| formula | symmetry | case | functional | mean density of states in a window of roughly ±0.4 eV centred on E_F [states/eV per atom] |
|---|---|---|---|---|
| Ti4 Zn1 | I4/mmm | neutral vacancy on the Ti sublattice (V_Ti) (next to 12 Ti), 25-atom cell | r2SCAN+D3(BJ) | 1.118 |